crystal; symmetry; case; functional; remark; result
bare AlN(10-10); -; ordered monolayer of the amine C10H6F17N (R-NH2 → RNH2*, R = 1H,1H,2H,2H-perfluorodecyl), 2.59 molecules per nm², 2 per cell; r²SCAN+rVV10 on rev-vdW-DF2 geometries; "this kind of calculation missed its lab check; such changes were mostly too negative; protons moved, so the layer isn't quite the equation's product"; surface-dipole contribution to the work function change on coating (vacuum-level step, no band bending) -0.52 eV
cubic GaP; -; silicon substituting for gallium complexed with oxygen substituting for phosphorus (Si_Ga–O_P), charge 0, Cs symmetry, local vibrational mode: the 5th highest of 6, in a phonon gap; r2SCAN; its lab check passed, but had no case like this; "harmonic ¹⁶O → ¹⁸O isotope shift for the defect O atom -2.1 1/cm; Δω_harm (²⁸Si→³⁰Si at defect Si) -1.3 1/cm"
La/H co-substituted polar orthorhombic HfO2, La at 3.12% of the cation sublattice and H at 1.56% of the anion sublattice; -; stress-free, one quasi-random Hf31LaO63H cell, single domain, axis 1 the long one and 3 along the polarization as counted from fluorite; LDA; not checked against measurements; "stiffness matrix element C11 413 GPa; stiffness matrix element C22 406 GPa; stiffness matrix element C33 390 GPa; stiffness matrix element C23 139 GPa; stiffness matrix element C13 131 GPa; stiffness matrix element C12 168 GPa"
amorphous phase of In-Ga-Zn-O with 2:1:2 cation stoichiometry; -; "O atom (bonded to 2 In, 1 Ga and 1 Zn; 3.91 Å from the defect) at interstitial H (charge -1; as H on metal; nearest metals Zn at 1.7 Å, Zn at 1.7 Å, In at 3.2 Å, In at 3.2 Å and Zn at 3.5 Å)"; r2SCAN; "such values missed their lab check; a learned potential made the glass; usually not the lowest form at this charge"; "¹⁷O QCC (C_Q) -3.66 MHz; EFG asymmetry parameter η 0.58"
breaking of the Si-N bond by H2F3⁻(aq) in SiN_x modeled as the cluster Si(NHSiH3)F2-NHSiH3; -; 3 further explicit waters, etchant at 1 mol/L, associative path; ωB97M-V/C-PCM//B3LYP-D4; this method missed its lab check; "Gibbs energy ΔG at 25 °C of the third intermediate (an adduct) referenced to infinitely separated reactants -19.6 kJ mol⁻¹; Gibbs free energy change from the separated reactants to the fourth intermediate (an adduct) at 25 °C -60.7 kJ mol⁻¹; Gibbs energy ΔG of the post-reactive complex relative to the reactants at infinite separation (25 °C) -91.9 kJ mol⁻¹"
alpha-Al2O3; -; interstitial oxygen complexed with lanthanum substituting for aluminum (O_i–La_Al), charge -1, spin 1/2, about C1 symmetry, nucleus: Al with 7 O at 1.84 to 2.12 Å, 1.85 Å from the atom with the most spin; HSE06; this charge is never the stable one; "²⁷Al nuclear quadrupole coupling constant (NQCC) 3.24 MHz; EFG asymmetry parameter η 0.08; site spin magnetisation (Voronoi-cell integration) -0.007 electrons; PAW-sphere s spin population of the atom -0.003 electrons; N_p↑ − N_p↓ in the atom's PAW sphere -0.003 electrons"
reaction Ru(acac)2(CO)2* + H* → Ru(acac)(CO)2* + Hacac* on Al/Ru-terminated RuAl(110); -; Hacac: acetylacetone (enol), acac: acetylacetonate; RPBE//rev-vdW-DF2; "the saddle is only one stage's, and another may be higher; DFT didn't follow the whole path"; activation barrier from reactants adsorbed at infinite separation 1.79 eV
initially bare GaAs(110), after adsorbing 13.3 F per nm²; -; removal of one surface atom as GaF3(g), 1.35 nm² cell; r²SCAN+rVV10; "not checked against measurements; a rebuilt layer, which a real surface needn't reach; an upper bound"; E_rem, lowest value among the sites found, any ligands sourced from the surface 2.47 eV
wurtzite GaN; P63mc; phosphorus substituting for nitrogen complexed with phosphorus substituting for nitrogen (P_N–P_N), charge 0, Cs symmetry, local vibrational mode: the 3rd highest of 4, in a phonon gap; HSE06 at r²SCAN's lattice; its lab check passed, but had no case like this; harmonic wavenumber 478 1/cm
TeO2 in non-crystalline form; -; reaction Te-O + HF → Te-F + H-O of one molecule with one Te-O bond, at one 2.13 Å bond picked as typical, with the attacked Te bonded to 4 O, and the leaving O to 2 Te at an angle of 132° to the bond; r²SCAN+rVV10; "this method missed its lab check on reaction energies; a learned potential made the glass; other bonds change too; the molecule splits at another bond first; the attacked bond doesn't fully break"; product-state energy with the free molecule plus empty glass as the zero of energy (negative = more stable) -0.18 eV
(110)-oriented 180° domain boundary in polar orthorhombic HfO2, space group Pca2_1; -; with the tetragonal pattern kept and the polar layers in register; r²SCAN+rVV10; -; "mean bond length d_av of Hf in the domain-wall layer 2.168 Å; average Hf bond length at the saddle point of domain-wall motion 2.153 Å"
N substituting for O near the interface of SiO2 on Si3N4; -; 5.2 Å into the amorphous SiO2 from interface 2, at a site bonded to 2 Si; HSE06; "one site in one model; not converged with the cell's size; this method missed its lab check"; "0/-1 trap level above the valence band edge of amorphous Si3N4 0.84 eV; trap level (0/-1) below E_C of a-Si3N4 3.61 eV; 0/-1 trap level above the valence band edge of amorphous SiO2 3.20 eV; trap level (0/-1) below E_C of a-SiO2 4.28 eV"